Computed values

O vacancy near the interface of nitrided SiO2 on Si0.75Ge0.25(110) strained to Si, 0.6 Å inside amorphous SiO2 from interface 1, site coordinated by 2 Si, Fermi level at the valence band maximum of Si0.75Ge0.25, relative to O2 molecules | r²SCAN (remark: one site in one model; not checked against measurements) | formation energy of the 0 charge state 4.35 eV
amorphous In-Ga-O with In:Ga = 2:1, In atom (bonded to 6 O at 2.09 to 2.38 Å), melt-quench model no. 8, without defects | LAK on r2SCAN geometries (remark: such values missed their lab check, which had only other elements; a learned potential made the glass) | ¹¹⁵In quadrupolar coupling constant C_Q -202 MHz
Si-doped AlSb (F-43m, 6.25% of Sb sites substituted, 1.1×10²¹ cm⁻³), periodically arranged neutral dopants, cell fixed to the undoped r2SCAN+rVV10 one | r²SCAN (remark: not checked against measurements) | average relative change in lattice parameter for an unconstrained cell -0.499 % | dopant lattice expansion coefficient β = (Δa/a)/N -4.66 Å3 | computed ΔE_g from dopant-induced strain only -0.021 eV
amorphous In-Zn oxide (In:Zn = 5:1), In atom (neighbours O at 2.06, 2.18 and 2.18 Å; H at 1.71 Å; nearest metal In at 3.39 Å; 1.71 Å from the defect) at interstitial H (charge -1; as H on metal; nearest metals In at 1.7 Å, In at 2.5 Å, In at 3.1 Å, In at 3.3 Å and In at 3.4 Å) | LAK ΔSCF on r2SCAN geometries (remark: not checked against measurements; a learned potential made the glass; usually not the lowest form at this charge; includes a lasting rearrangement of the glass; without the cell's charged background, about 0.2 eV higher per unit of positive charge) | ΔBE(In 3d) relative to the In mean in the defect-free film -0.06 eV
an N dangling bond (backed by three Ga) with added F near the interface of Si3N4 on the polar faces of GaN, 1.1 Å into the GaN from interface 2, the N face, (000-1), of GaN against Si3N4 | r²SCAN (remark: one site in one model; the site was built around H, so may be tight; a lower structure may be missing; not checked against measurements) | binding energy E_b referenced to an isolated F atom, positive for a bound state, with the defect charge unchanged at 0 2.57 eV | energy released on binding a free F atom when E_F lies at the top of the GaN valence band 2.57 eV
clean (0001) surface of cobalt, N atom (bonded to N and O, and to Co of the surface) of intact adsorbed N2O, 1.19 nm⁻² coverage | r2SCAN on r2SCAN+rVV10 geometries (remark: at best metastable, as a reacted form is lower) | ground-state QTAIM charge of N 0.07 e | final-state Bader charge of N, including the core-hole charge -0.29 e | Bader electron gain ΔN of the adsorbate in response to core ionization (overestimates the transferred charge) 0.95
amorphous Ga-Zn oxide (Ga:Zn = 1:5), O atom (bonded to 4 Zn; 3.50 Å from the defect) at an O vacancy (charge +2; the missing O was bonded to 4 Zn; nearest metals Zn at 2.1 Å, Zn at 2.6 Å, Zn at 2.7 Å, Zn at 2.8 Å and Zn at 3.4 Å) | r²SCAN (remark: not checked against measurements; a learned potential made the glass; without the cell's charged background, about 0.2 eV higher per unit of positive charge; with the core hole its sign may differ) | ΔE_B(O 1s, initial state) with respect to the pristine-film O average 0.21 eV | initial-state chemical shift of the O 1s XPS binding energy from the same atom's defect-free value -0.06 eV
amorphous Ga-Zn-O with Ga:Zn = 1:1, Ga atom (bonded to 4 O; 3.44 Å from the defect) at an O vacancy with one H 2.2 Å away (charge -1; as H on metal; the missing O was bonded to 1 Ga and 3 Zn; the metals nearest to the vacant site are Zn at 1.5 Å, Zn at 1.9 Å, Zn at 2.1 Å, Ga at 2.3 Å and Ga at 3.4 Å) | r²SCAN (remark: such values missed their lab check; a learned potential made the glass; the structure isn't a minimum in HSE06; metals trap two of the electrons) | ⁷¹Ga quadrupolar coupling constant C_Q 16.9 MHz | EFG asymmetry parameter η 0.44
transition state for inward diffusion of B at RhAl(110) with mixed Al/Rh termination, 1.3 B/nm², most stable surface site ↔ most stable subsurface site within the top 2.15 Å | rev-vdW-DF2 (remark: run without spin, though it may be magnetic) | maximal displacement magnitude among host atoms 0.57 Å | energy cost of distorting the host lattice 1.35 eV
Ni3Si (Pm-3m, cubic), randomly distributed substitutional Ni on Si sites, 23% of Si sites or 5.8 defects per 100 total sites, initial magnetic moments parallel | PBEsol | mean absolute value of the on-site magnetic moments m_i 0.15 Bohr magnetons | max. abs. site magnetic moment 0.56 Bohr magnetons
Si(111), with one OH on each top Si atom, ordered monolayer of the aminosilane C22H49NSi (O-H* + R-SiMe2(NMe2) → O-SiMe2R* + HNMe2, R = octadecyl), packing density 3.13 molecules/nm², 2 per supercell | rev-vdW-DF2 | number of gauche defects in the tails 0 per cell | average number of bonds to the surface 1 per molecule | mean Si_ads–O_surf bond length 1.69 Å
pristine CoSi2(111) terminated by a complete Si–Co–Si triple layer, O atom (bonded to C and Ti) of intact adsorbed Ti(OMe)4, 0.91 nm⁻² coverage | r2SCAN on r2SCAN+rVV10 geometries (remark: the hole is probably overscreened in this small cell) | final-state Bader charge of O, including the core-hole charge -0.70 e | Bader electron gain ΔN of the adsorbate in response to core ionization (overestimates the transferred charge) 0.75
ZrB2 (P6/mmm, hexagonal), Be_Zr defect, element-rich limits at μ_i = μ_i(pure element) or where a vacancy formation energy reaches zero, other compounds neglected | RPBE on r2SCAN geometries (remark: not checked against measurements; may not be converged with the cell's size) | dissolution energy of Be from bulk Be (Zr-rich) 4.25 eV | dissolution energy of Be from bulk Be (B-rich) 1.26 eV
clean (111) surface of Cu2O, C atom (in C3H7Cl2Si; bonded to 2 H and 2 C) of reacted Si(nPr)Cl3 (split into C3H7Cl2Si (on Cu and O) and Cl (on Cu)), 0.81 nm⁻² coverage | PBEsol ΔSCF on r2SCAN+rVV10 geometries (remark: not checked against measurements; another termination may be more stable; the surface is metastable, as it has a lower form; includes a rearrangement of the slab; other products may be lower) | core-level C 1s binding-energy shift (relative to C bonded to 2 H and 2 C in gaseous Si(nPr)Cl3) -0.66 eV
a-SiO2 with 4.1 Si-CH3 groups/nm², etch step (*O)2Si(CH3)2 + HF(g) + NH3(g) → (*O)SiF(CH3)2 + *OH + NH3(g) (HF breaking the Si-O back bond, with NH3 as the proton's relay), attack on the 1.64 Å bond of the Si with pre-reaction bonds to O (1.64, 1.65 Å) and C (1.84, 1.85 Å), in a cell of 1.45 nm² | HSE06-D3(BJ)//r2SCAN+rVV10 with a CCSD(T) cluster correction (remark: not checked against measurements; a better way to the gas may need less; may include the release of crowding strain; one patch of a glass that a learned potential made; one site of one small amorphous model) | desorption energy of the gas-phase product 0.60 eV
wurtzite AlN (P63mc), O on N's site next to Zr on Al's site, in its lowest form at each charge | HSE06 (remark: the spin is unsure; not checked against measurements) | acceptor ionization energy (0/-1) 4.69 eV | ∂(ε(0/-1) − E_VBM)/∂P 28 meV/GPa | pressure dependence of the (0/-1) level depth below E_C, d(E_C − E_T)/dP 15 meV/GPa
monoclinic HfO2 (P21/c, monoclinic), Pb_Hf defect, charge -1, spin 1/2, about C1 symmetry, nucleus: O with 3 Hf at 2.08 to 2.21 Å and 1 Pb at 2.40 Å, 2.4 Å from the atom with the most spin | r2SCAN on HSE06 geometries (remark: this charge is never the stable one; in a test radical the isotropic part was over 25% off the all-electron value) | isotropic hyperfine interaction with the oxygen-17 nucleus -42.6 MHz | uniaxial hyperfine constant b of the oxygen-17 nucleus (A∥ = a + 2b) -8.52 MHz
amorphous In-Zn-O with In:Zn = 1:2, In atom (neighbours O at 2.04, 2.09, 2.09, 2.21 and 2.26 Å; nearest metal Zn at 2.94 Å; 2.78 Å from the defect) at interstitial H (charge +1; as a hydroxyl; nearest metals Zn at 2.3 Å, Zn at 2.4 Å, Zn at 2.5 Å, In at 2.6 Å and Zn at 2.7 Å) | HSE06 ΔSCF on r2SCAN geometries (remark: not checked against measurements; a learned potential made the glass; includes a lasting rearrangement of the glass; without the cell's charged background, about 0.2 eV higher per unit of positive charge) | ΔBE(In 3d) relative to the In mean in the defect-free film 0.17 eV
AlHI2* on Al/Cu-terminated η2-CuAl(001), Miller indices in the b < c < a setting | rev-vdW-DF2 | adsorption zero-point energy difference, adsorbed minus free state 0.03 eV | net charge of the adsorbed species by Bader analysis -0.41 e | work function change upon adsorption at one adsorbate per 1.23 nm² 0.54 eV | maximum harmonic vibrational wavenumber of the adsorbate 1234 cm^-1
the reaction ScCp3* → Sc(cyclo[CCHCHCHCH])Cp2* + H* on Al/Sc-terminated Al3Sc(111) precovered with 3.4 C2H5 per nm², 2.03 nm² cell | rev-vdW-DF2 (remark: the surface itself rearranges; the layer rearranges into a higher form than its reference, and a lower one may exist) | C-H bond length in the transition state (breaking bond) 1.64 Å | ν_imag of the transition state (magnitude, slab frozen) 755 cm^-1 | net Bader charge of the adsorbate at the transition state -1.05 e | ZPE(TS) − ZPE(reactant state) -0.18 eV
amorphous HfF4, reaction Hf(OCH3)4* → Hf vacancy + Hf(OCH3)4(g) at a top Hf atom (originally bonded to 6 F), lateral cell area of 1.39 nm² | RPBE//r2SCAN+rVV10 (remark: not checked against measurements; a state may be metastable; one site of one small amorphous model) | desorption energy of the etching product 0.59 eV
reaction of the OH⁻ anion with SiF3–OSi(OH)3 (model compound for SiO2) that cleaves the Si–O linkage in water, 4 extra explicit H2O, [etchant] = 1 M, associative pathway | LC-ωPBE-D3(BJ)/SMD//B3LYP-D4 (remark: this method missed its lab check; the change with temperature is unreliable) | base-10 logarithm of the per-bond Eyring rate in s⁻¹ at 80 °C and an etchant concentration of 1 mol L⁻¹ 3.3
AlH3(N(CH3)3)/Ni2Al3(10-11) (Al-terminated) | r2SCAN+rVV10//rev-vdW-DF2 (remark: the same calculation in rev-vdW-DF2 missed its lab check on binding energies) | ΔG_ads (harmonic approximation, 200 °C, 10 Pa) -1.00 eV | ΔG_ads (harmonic approximation, 300 °C, 10 Pa) -0.72 eV | ΔG_ads (harmonic approximation, 400 °C, 10 Pa) -0.45 eV
lithium- and tantalum-codoped wurtzite AlN, with 12.5% and 12.5% of cation sites occupied, respectively, cell relaxed to zero stress, single Al36Li6Ta6N48 SQS, lowest-energy polarization inversion path found with no imposed uniformity, 48 f.u. | r2SCAN+rVV10 | volume per cation site at the transition state 21.60 Å3 | lattice parameter ratio c/a of the transition-state structure 1.519 | computed band gap (at the transition state) 0.4 eV
amorphous In-Ga-Zn oxide (In:Ga:Zn = 5:1:6), O atom (bonded to 2 In and 2 Zn; 3.46 Å from the defect) at an O vacancy (charge +2; the missing O was bonded to 4 Zn; nearest metals Zn at 2.5 Å, Zn at 2.6 Å, Zn at 2.6 Å, Zn at 2.9 Å and Zn at 3.0 Å) | r²SCAN (remark: not checked against measurements; a learned potential made the glass; without the cell's charged background, about 0.2 eV higher per unit of positive charge; with the core hole its sign may differ) | ΔE_B(O 1s, initial state) with respect to the pristine-film O average 0.02 eV | initial-state chemical shift of the O 1s XPS binding energy from the same atom's defect-free value 0.18 eV
amorphous oxide with a metal composition of In:Ga:Zn = 2:2:1, In atom (bonded to 5 O; 3.20 Å from the defect) at interstitial H (charge +1; as a hydroxyl; nearest metals In at 2.7 Å, Zn at 2.9 Å, In at 3.0 Å, Zn at 3.0 Å and In at 3.0 Å) | LAK on r2SCAN geometries (remark: such values missed their lab check, which had only other elements; a learned potential made the glass; includes a lasting rearrangement of the glass) | ¹¹⁵In quadrupolar coupling constant C_Q 177 MHz
hydroxylated MgO(111), with 13.1 bridging OH per nm², C atom (bonded to 3 H and Ga; one of 3 alike) of intact adsorbed GaMe3, coverage 1.09 per nm² | r2SCAN ΔSCF on r2SCAN+rVV10 geometries (remark: its lab check passed, but had no case like this) | C 1s core-level binding energy (CLBE, from the surface's pre-adsorption vacuum level, aligned to one measured peak) 286.85 eV
Si3Ge (P-4m2) with N on 1.56% of the Ge sites (1.9×10²⁰ cm⁻³), ordered alloy, periodic array of neutral dopants, at the undoped r2SCAN lattice, site symmetry m, no spin-orbit coupling | LAK on r2SCAN geometries (remark: not checked against measurements; another form is close in energy, and other methods may prefer it) | doping-induced shift ΔE of the lowest sublevel of the split CB edge for minority-spin electrons -0.057 eV | weight of the conduction band minimum (CBM) state in its lowest split level, minority spin 75 % | doping-induced energy shift of the second-lowest CBM sublevel, minority spin 0.168 eV | share of the conduction-band-edge spectral weight in its second-lowest split component (minority spin) 20 %
ZrSiO4 (I41/amd), N on O's site | r2SCAN with HSE06 band edges (remark: an unsure finite-size correction; the host's gap may be too narrow; this method missed its lab check) | trap level E_t − E_v (+4/0) 1.46 eV | trap depth E_c − E_t (+4/0) 4.99 eV
NH2* + O* → NH* + OH* on Mo/Si-terminated tetragonal MoSi2(110) | optB88-vdW//rev-vdW-DF2 (remark: the same calculation in rev-vdW-DF2 missed its lab check) | E_TS − E_IS, with the reactants adsorbed separately as the initial state 1.03 eV
reaction Ru(CH3)Cp(CO)2* → RuCp(CO)2* + CH3* on Ru(0001) precovered with 1.9 (Cp) per nm², simulation cell of 1.59 nm² in the surface plane | RPBE//rev-vdW-DF2 (remark: the reactant is unbound in this method, so this means little) | barrier height from the adsorbed reactant to the transition state 0.65 eV
SrF2(111), reaction Sr* + 2 F* + PEt3(g) → Sr vacancy + SrF2(PEt3)(g) at a top Sr atom (originally bonded to 7 F), lateral cell area of 1.29 nm² | ωB97M-V//r2SCAN+rVV10 (remark: not checked against measurements) | ΔE_rxn per atom removed (overall reaction) 6.06 eV